Calculated properties

- BaSe2 (C2/c), (111) surface, ending in Se over Ba, Se and Se, from the bulk band edges: DFT-HSE06 ionization energy 5.05 eV